r²SCAN run on 2H-AlP finished: electron effective mass in the ab plane = 0.24 mₑ, electron effective mass me* along the c direction = 1.0 mₑ
r2SCAN+U run on NaNi2CoF8 in No. 65 finished: b-axis electron effective mass = 3.4 mₑ, a-axis electron effective mass = 4.9 mₑ
r²SCAN run on Ge3SiO8 in No. 154 finished: electron effective mass in the ab plane = 0.49 mₑ, electron effective mass me* along the c direction = 0.44 mₑ
r2SCAN+rVV10 run on C20H36N2O4 in P-1 finished: a-axis electron effective mass = 2.7 mₑ
r2SCAN+rVV10 run on C12H12ClN3O5 in P-1 finished: electron mass 14° off the [01−1] direction = 1.2 mₑ, electron effective mass along a direction 19° from [001] = 8.1 mₑ
r²SCAN run on YAgMo2O8 in No. 119 finished: electron effective mass in the ab plane = 1.1 mₑ, electron effective mass me* along the c direction = 1.2 mₑ
r²SCAN run on Ba5Ta2O9(O2) in No. 15 finished: electron mass 20° off the [101] direction = 1.2 mₑ, electron mass 34° off the [10−1] direction = 1.7 mₑ, b-axis electron effective mass = 2.5 mₑ
r²SCAN run on Ca5CrN5 in No. 57 finished: a-axis electron effective mass = 3.0 mₑ, electron effective mass me* along the c direction = 4.8 mₑ